Simulation summary

In2GaP2As [Immm, #71] was studied in PET-OMat-S (machine-learned potential), where its bulk modulus equals 70 GPa.
Within SevenNet-0 (machine-learned potential), PbGeO4 [Cmmm, #65] is found to have a bulk modulus of 142 GPa.
Sc2O2Se [P-3m1] was studied in SevenNet-l3i5 (machine-learned potential), where its bulk modulus equals 106 GPa.
Within DFT-PBEsol, LiY2Cu2 [P4/mbm] is found to have a bulk modulus of 59 GPa.
Within DFT-PBEsol, HfZrOsCo [F-43m] is found to have a bulk modulus of 193 GPa.
silver nickel aluminum telluride (AgNi2AlTe4) [I-42m, #121] (using the AgZn2AlTe4 cell parameters) was studied in DFT (r2SCAN), where its bulk modulus equals 33 GPa.
SrPdAl [P-62m] was studied in DFT (r2SCAN), where its bulk modulus equals 62 GPa.
Within DFT-PBEsol, the Pt-Ag-Ru compound PtAgRu6 [P4/mmm, #123] is found to have a bulk modulus of 299 GPa.
Mg2NbN3 [C2/c] (on the lattice of Mg2SbN3) was studied in PET-OMat-S (machine-learned potential), where its bulk modulus equals 120 GPa.
Within PET-OMat-S (machine-learned potential), lithium lutetium sulfide (LiLuS2) [R-3m, #166] is found to have a bulk modulus of 51 GPa.
Within SevenNet-l3i5 (machine-learned potential), lithium ruthenium bismuth oxide (LiRuBi2O6) [R3, #146] (remark: not the ground state) is found to have a bulk modulus of 49 GPa.
ordered MgPbP1.5As0.5 [C2, #5] was studied in hybrid DFT (HSE06), where its bulk modulus equals 53 GPa.
Within DFT-PBEsol, the Ag-In-Al compound AgInAl5 [P4/mmm, #123] is found to have a bulk modulus of 69 GPa.
cesium sodium gallium bromide (Cs2NaGaBr6) [Fm-3m, #225] (using the Cs2NaInBr6 cell parameters) was studied in PET-MAD-S 1.6+D3(BJ) (machine-learned potential), where its bulk modulus equals 15 GPa.
the Zr-Nb-Rh compound Zr2NbRh2 [Immm, #71] was studied in PET-OMat-S (machine-learned potential), where its bulk modulus equals 155 GPa.
lanthanum palladium platinum germanide (LaPdPtGe2) [C2, #5] was studied in MACE-MPA-0 (machine-learned potential) (remark: doubtful: it relaxed to a cell whose proportions differ from the given one's by over 8%), where its bulk modulus equals 96 GPa.
Within PET-OMat-S (machine-learned potential), the Nb-V-Rh compound Nb4VRh5 [P4/mmm, #123] is found to have a bulk modulus of 211 GPa.
Within PET-OMat-S (machine-learned potential), niobium palladium cobalt silicide (NbPd2CoSi4) [Pm, #6] is found to have a bulk modulus of 140 GPa.
Within r²SCAN+D3(BJ), AlGeS3 [P-31m] (on the lattice of InGeS3) (remark: doubtful: a control may not isolate what it is meant to, or may not be quite as described) is found to have a bulk modulus of 22 GPa.
scandium iridium oxide (Sc3IrO) [R-3c, #167] was studied in SevenNet-0 (machine-learned potential), where its bulk modulus equals 103 GPa.
Within DFT (r2SCAN), scandium copper phosphide (ScCu3P2) [P-3m1, #164] (using the YCu3P2 cell parameters) is found to have a bulk modulus of 90 GPa.
Within DFT-PBEsol, La2GaTe [R-3m] is found to have a bulk modulus of 55 GPa.
Within DFT (r2SCAN), the Ta-Pt compound Ta6Pt7 [R-3m, #166] is found to have a bulk modulus of 263 GPa.
the Sr-Au-Al compound SrAu3Al2 [P6/mmm, #191] was studied in DFT-PBEsol, where its bulk modulus equals 92 GPa.